Compound & Space group & System & Method & Remark & Result \\
\hline
V$_5$Ru$_6$Zn(010) slab & Cmmm & slab thickness = 6.3 Å & DFT (LDA) & - & mean density of states in a window of roughly ±0.2 eV centred on E$_F$ 1.187 states/eV per atom \\
Y$_2$SbTe & R$\bar{3}$m & - & OFR2 & - & mean density of states in a window of roughly ±0.2 eV centred on E$_F$ 0.423 states/eV per atom; average Fermi velocity 6.281 10⁵ m/s \\
Mg$_4$In$_3$Ga$_2$(100) slab & C2/m & slab thickness = 9.2 Å & DFT-PBEsol & doubtful & mean density of states in a window of roughly ±0.2 eV centred on E$_F$ 0.481 states/eV per atom \\
WPd$_4$ & R$\bar{3}$m & - & DFT-PBEsol & - & mean density of states in a window of roughly ±0.2 eV centred on E$_F$ 1.129 states/eV per atom \\
ZrAgAl(100) slab & Cmcm & slab thickness = 9.3 Å & DFT (LDA) & - & mean density of states in a window of roughly ±0.2 eV centred on E$_F$ 0.564 states/eV per atom \\
RhCo & P4/mmm & - & HISS & - & mean density of states in a window of roughly ±0.2 eV centred on E$_F$ 0.382 states/eV per atom; electron spin polarization in an energy window around E$_F$ -51.21 %; maximum local spin moment 2.212 μB \\
Ag$_2$AuIn(11$\bar{2}$0) slab & P3m1 & slab thickness = 7.5 Å & WC & doubtful & mean density of states in a window of roughly ±0.2 eV centred on E$_F$ 0.259 states/eV per atom \\
PtSbAs(001) slab & P2$_1$/c & slab thickness = 12.5 Å & DFT (LDA) & - & mean density of states in a window of roughly ±0.2 eV centred on E$_F$ 0.295 states/eV per atom \\
BaZn$_2$AlSn(100) slab & I4mm & slab thickness = 9.2 Å & DFT-PBEsol & - & mean density of states in a window of roughly ±0.2 eV centred on E$_F$ 0.453 states/eV per atom \\
Ba$_2$GaSn$_6$ & Fm$\bar{3}$m & - & DFT-HSE06 & doubtful & mean density of states in a window of roughly ±0.2 eV centred on E$_F$ 0.336 states/eV per atom \\
Co$_3$Al$_4$(11$\bar{2}$0) slab & R3m & slab thickness = 5.4 Å & HISS & - & mean density of states in a window of roughly ±0.2 eV centred on E$_F$ 0.201 states/eV per atom; electron spin polarization in an energy window around E$_F$ 24.63 %; maximum local spin moment 1.973 μB \\
TiCuSn$_4$(101) slab & P4/mcc & slab thickness = 8.4 Å & DFT-HSE06 & - & mean density of states in a window of roughly ±0.2 eV centred on E$_F$ 0.468 states/eV per atom \\
La$_3$AlO(100) slab & Cmcm & slab thickness = 5.7 Å & DFT-r2SCAN & - & mean density of states in a window of roughly ±0.2 eV centred on E$_F$ 0.913 states/eV per atom \\
Cu$_7$Al$_3$(100) slab & C2/m & slab thickness = 19.2 Å & DFT-HSE06 & - & mean density of states in a window of roughly ±0.2 eV centred on E$_F$ 0.235 states/eV per atom \\
WMo$_2$Si$_6$(001) slab & Fmmm & slab thickness = 13.6 Å & r2SCAN+SOC & - & mean density of states in a window of roughly ±0.2 eV centred on E$_F$ 0.308 states/eV per atom \\
SrCaInN & Cmcm & (001) surface, 9.9 Å film & r2SCAN+SOC & - & mean density of states in a window of roughly ±0.2 eV centred on E$_F$ 0.428 states/eV per atom \\
MgHfZn$_2$(110) slab & Fm$\bar{3}$m & slab thickness = 6.9 Å & SOGGA & - & mean density of states in a window of roughly ±0.2 eV centred on E$_F$ 0.554 states/eV per atom \\
MgYCu$_2$ & Fm$\bar{3}$m & - & r2SCAN+D3(BJ)+SOC & - & mean density of states in a window of roughly ±0.2 eV centred on E$_F$ 0.724 states/eV per atom; average Fermi velocity 4.839 10⁵ m/s \\
PdAl2 & Fm-3m & (110) surface, 10.4 Å film & DFT-PBEsol & - & mean density of states in a window of roughly ±0.2 eV centred on E$_F$ 0.455 states/eV per atom \\
AgIn$_5$(110) slab & P4/mmm & slab thickness = 4.6 Å & r2SCAN+rVV10 & - & mean density of states in a window of roughly ±0.2 eV centred on E$_F$ 0.596 states/eV per atom \\
Co$_2$CuAl$_3$ & P4/mmm & - & WC & - & mean density of states in a window of roughly ±0.2 eV centred on E$_F$ 0.397 states/eV per atom \\
BaAsF & C2/m & - & DFT-r2SCAN & - & mean density of states in a window of roughly ±0.2 eV centred on E$_F$ 0.101 states/eV per atom \\
Co$_3$Cu(110) slab & P4/mmm & slab thickness = 7.0 Å & DFT-r2SCAN & - & mean density of states in a window of roughly ±0.2 eV centred on E$_F$ 0.741 states/eV per atom; electron spin polarization in an energy window around E$_F$ -68.56 %; maximum local spin moment 1.979 μB \\
Hf$_2$Ru$_6$C(111) slab & Fm$\bar{3}$m & slab thickness = 4.6 Å & DFT-HSE06 & - & mean density of states in a window of roughly ±0.2 eV centred on E$_F$ 0.803 states/eV per atom \\
RhNi & I41/amd & (100) surface, 3.6 Å film & DFT (LDA) & - & mean density of states in a window of roughly ±0.2 eV centred on E$_F$ 2.274 states/eV per atom; electron spin polarization in an energy window around E$_F$ -17.31 %; maximum local spin moment 0.332 μB \\
TiPtSi$_2$ & Pmn2$_1$ & - & DFT-r2SCAN & - & mean density of states in a window of roughly ±0.2 eV centred on E$_F$ 0.380 states/eV per atom \\
Pd3CuGa2 & P4/mmm & - & DFT-HSE06 & - & mean density of states in a window of roughly ±0.2 eV centred on E$_F$ 0.285 states/eV per atom \\
Rh$_4$Co$_5$(100) slab & I4/mmm & slab thickness = 7.7 Å & WC & - & mean density of states in a window of roughly ±0.2 eV centred on E$_F$ 1.516 states/eV per atom; electron spin polarization in an energy window around E$_F$ -14.29 %; maximum local spin moment 1.936 μB \\
Ti$_3$WRu$_2$(110) slab & P4/mmm & slab thickness = 6.5 Å & r2SCAN+SOC & - & mean density of states in a window of roughly ±0.2 eV centred on E$_F$ 1.124 states/eV per atom \\
TiNbWAl & F$\bar{4}$3m & - & DFT-PBEsol & - & mean density of states in a window of roughly ±0.2 eV centred on E$_F$ 0.328 states/eV per atom; average Fermi velocity 2.009 10⁵ m/s; G$_{Hill}$ 58.74 GPa; VRH Young's modulus 159.3 GPa; C$_{11}$ 230.5 GPa; C$_{12}$ 161.0 GPa \\
Cu$_6$Zn(10$\bar{1}$1) slab & R$\bar{3}$ & slab thickness = 12.7 Å & DFT-HSE06 & - & mean density of states in a window of roughly ±0.2 eV centred on E$_F$ 0.229 states/eV per atom \\
V$_3$SiC(110) slab & Cmcm & slab thickness = 8.6 Å & DFT-r2SCAN & - & mean density of states in a window of roughly ±0.2 eV centred on E$_F$ 0.693 states/eV per atom \\